First-principles data

TiAl3-type NbGa3, +0.8% uniaxial strain along [001]; r2SCAN+rVV10; N(E) within ~0.2 eV of E_F 0.137 states/eV per atom; strain energy 0.756 meV per atom; uniaxial stress (tension positive) 2.047 GPa
ScTaP2 [I41/amd]; r²SCAN; N(E) within ~0.2 eV of E_F 0.464 states/eV per atom
Mg6Ga3Si2Ge [C2, No. 5]; PBEsol; N(E) within ~0.4 eV of E_F 0.233 states/eV per atom; G_Hill 27.74 GPa; Hill-averaged Young's modulus 71.96 GPa; largest normal-mode wavenumber at the simulation cell's Brillouin-zone center 329.2 1/cm; ΔH_mix relative to Mg2GaSi (Amm2) and Mg2GaGe (Amm2) 0.231 meV per atom; VRH Poisson's ratio 0.297
GeC3 [Imm2, No. 44]; LDA (remark: doubtful: it includes the strain energy of another functional's geometry); ΔE_f 0.7 eV per atom
Mg6AlSn [P4/mmm, No. 123]; PBEsol (remark: without LO-TO splitting); ω_max(Γ) 259 1/cm
Ga2In2TeS3Se2 [P1]; r²SCAN; theoretical lowest direct band-gap energy E_dir 1.546 eV
AlB2-type YB2; HSE12s; theoretical bandgap energy 0.0 eV; vs experimental value: band gap 0 eV (metallic, no gap)
ZrTa2SiC2 [P63mc]; PBEsol; electrical resistivity at 300 K 20 μΩ·cm
PbSe [P3m1]; r2SCANh; theoretical lowest direct band-gap energy E_dir 1.865 eV; vs experimental value: PbSe (rocksalt, Fm-3m): smallest direct gap 0.29 eV (300 K)
AlInV2O8 [C2/m]; MGGAC (remark: doubtful); electron effective mass 5.54 mₑ
EuPdZnAl2 [Fmm2, No. 42]; PBEsol; net magnetic moment μ 1.4 Bohr magnetons per atom
MoZr2Se3Te3 [Cm, No. 8]; PET-OMat-S (machine-learned potential) (remark: not the ground state; doubtful: it includes the strain energy of another functional's geometry); ΔE_f -0.8 eV per atom
Ir3Zn [Cmmm]; HSE06; theoretical bandgap energy 0.0 eV
K [Im-3m, No. 229], -2% biaxial strain in the (001) plane; LDA; theoretical bandgap energy 0.0 eV; vs experimental value: unstrained K (bcc, Im-3m): band gap 0 eV (a metal, no gap)
SrAgLaIn [P4mm], on the lattice of SrMgLaIn; PBEsol (remark: doubtful); mean Fermi velocity ⟨v_F⟩ 2.760 10⁵ m/s
CsK2AsO4 [I-42m, No. 121], at 10 GPa; r2SCAN+D4; static relative permittivity 8
CsRbGeBr4 [I4mm, No. 107], +2% biaxial strain in the (110) plane, other dimensions held; GW (G₀W₀@r2SCAN); theoretical lowest direct band-gap energy E_dir 2.393 eV
Sc3ZrAs2 [P-4m2, No. 115]; MS0; ΔE_f -1.0 eV per atom
CoNiHg2 [P4/mmm]; HISS (remark: not the ground state); net magnetic moment μ 0.5 Bohr magnetons per atom
Hf2PdCu3 [P4mm]; PET-OMAD-S (machine-learned potential) (remark: without LO-TO splitting); ω_max(Γ) 192 1/cm
ordered Cd0.5Hg0.5O [I-42d, No. 122]; MACE-MPA-0 (machine-learned potential); ΔE_f -0.7 eV per atom
AlGa2 [Fd-3m, No. 227]; MS-B86bl; average volume per atom 18 Å³ per atom
Zr2Ta2CN [P2/m, No. 10]; SevenNet-0 (machine-learned potential); ΔE_f -0.9 eV per atom
ScInSe2 [R3m]; HSE06; ΔE_f -1.3 eV per atom
CsLaSe2 [R-3m, No. 166]; PBEsol; compression modulus 35 GPa
La2PtNiN [P4/mmm]; PET-OMat-S (machine-learned potential); average volume per atom 20 Å³ per atom
CsScS2 [P63/mmc]; MACE-MPA-0+D3(BJ) (machine-learned potential) (remark: without LO-TO splitting); ω_max(Γ) 376 1/cm
CaN6 [Fddd, No. 70]; EV93; ε_∞ (isotropic average) 2.987; orientationally averaged refractive index in the long-wavelength limit 1.728
CaF2 [Fm-3m, No. 225]; r2SCAN+D4; static relative permittivity 7; vs experimental value: static permittivity 6.7 (fluorite, 293 K)
HfNbCu2Si4 [P4mm, No. 99]; r2SCAN+SOC; ΔE_f -0.5 eV per atom
CaZn2GaSi [I4mm, No. 107]; LDA (remark: without LO-TO splitting); ω_max(Γ) 387 1/cm
BaYCuSe3 [Cmcm, No. 63]; optPBE-vdW (remark: doubtful: it includes the strain energy of another functional's geometry); ΔE_f -1.7 eV per atom